DFT results

[r2SCAN+rVV10] orthorhombic Mg4Te3S(110) (Pmn21, no. 31), outermost layer Te, subsurface Mg and Te: outer atoms move out from slab middle (Te) = 0.15 Å
[r2SCAN] NbBe2 (Fd-3m), (110) surface, ending in half a plane of Be over NbBe: tensile surface stress averaged over directions = 2.6 N/m